First-principles data

Formula; Symmetry; Theory; Density of states within about 0.2 eV of the Fermi energy [states/eV per atom]; Spin polarisation of the electronic states near the Fermi level [%]; Largest local spin magnetic moment μ_spin [μB]
Hf2Co3Ni4; C2/m; LDA; 0.995; -18.36; 0.713